DFT results

According to rVV10, WPt2S2Se4 (space group P3m1) has a calculated band gap of 0.00 eV.

According to HSE06, the calcium yttrium sulfide Ca2YS3 (space group No. 164) has a bulk modulus of 72 GPa.

At the HISS level, Ga4Te3Se3 (space group P1) (at 6 GPa) shows a calculated smallest direct gap of 2.186 eV.

At the CAM-B3LYP level, RbYF4 (space group P4/mmm) shows a calculated band gap of 11.25 eV.

At the PET-OMAD-S (machine-learned potential) level, TlAlNP (space group No. 26) shows a formation energy of -0.20 eV/atom.

At the HSE06 level, Sn2PbTe3 (space group P6322) shows a volume of 33.6 Å³/atom.

At the MACE-MPA-0 (machine-learned potential) level, Cd2SnPbGe2P2As2 (space group P1) (-0.8% biaxial strain in the (100) plane) shows a volume of 24.8 Å³/atom.

According to PBEsol, the cesium rhodium selenide CsRhSe2 (space group No. 166) has an elastic Debye temperature of 247.9 K.

At the rMGGAC level, AgGa2SbTe2 (space group No. 119) shows an electron effective mass of 0.10 m_e.

At the PBEsol level, the potassium rubidium palladium hydride KRb3Pd2H4 (space group No. 38) (-2.4% axial strain along [010] at fixed cross-section) shows a calculated smallest direct gap of 1.066 eV.

According to HISS, the francium lutetium telluride FrLuTe2 (space group No. 194) has a calculated smallest direct gap of 2.646 eV, a hole mass (harmonic mean over directions) of 0.407 m_e, a shear modulus (Hill average) of 18.16 GPa, a Young's modulus (Hill average) of 45.47 GPa, an elastic constant C11 of 52.03 GPa and an elastic constant C12 of 18.45 GPa.

At the HSE06 level, the Ti-Mn-Rh-Sn compound TiMnRhSn (space group No. 216) shows a calculated band gap of 0.77 eV.

At the PBEsol level, Zr3Pt (space group Pm-3n) shows a resistivity at 300 K of 70.8 μΩ cm.

According to r²SCAN+rVV10, Hg3ZnSe2Te2 (space group No. 38) (cell parameters taken from Cd3ZnSe2Te2) has a calculated band gap of 0.00 eV.

At the PBEsol level, the potassium tin arsenide KSnAs (space group No. 156) shows a lowest optical phonon at the zone centre (negative if imaginary) of 86.75 cm⁻¹, a mean lattice thermal conductivity at 300 K of 2.561 W/(m K), a lattice thermal conductivity across the c axis at 300 K of 3.023 W/(m K), a lattice thermal conductivity along the c axis at 300 K of 1.637 W/(m K) and a mean lattice thermal conductivity at 300 K with a single isotope of each element of 2.593 W/(m K).

According to HSE12, the Ti-Rh compound Ti3Rh (space group No. 221) has a calculated band gap of 0.00 eV.